Calculated properties

RuAlCl6 (R-3m), +2% uniaxial strain along [0001] by r2SCAN (remark: not the ground state) -> magnetic moment 0.0 μB/atom
Mn2FeB2 (Cmmm) by r²SCAN+rVV10 -> magnetic moment 1.3 μB/atom
FeIr3 (P63/mmc) by r2SCAN (remark: not the ground state) -> magnetic moment 0.8 μB/atom
Ir2O8TaV (Immm) by r2SCAN -> magnetic moment 0.0 μB/atom
In2TiY2 (Immm), keeping the Y2ScIn2 lattice by LDA -> magnetic moment 0.2 μB/atom
GeS4Se2V2 (P-3m1) by r²SCAN+rVV10 -> magnetic moment 0.2 μB/atom
B2 ZrCo (Pm-3m) by PBEsol (remark: not the ground state) -> magnetic moment 0.2 μB/atom
OsHBr6 (C2/m) by r²SCAN+D3(BJ) -> magnetic moment 0.0 μB/atom
MnRh (Pm-3m) by PBEsol -> magnetic moment 2.0 μB/atom
1T-Se2V (P-3m1), +0.8% (0001) biaxial strain by LDA -> magnetic moment 0.1 μB/atom
Al3FeTaZr (R3m) by r2SCAN -> magnetic moment 0.4 μB/atom
Ni5Sn (Cmmm) by rev-vdW-DF2 -> magnetic moment 0.0 μB/atom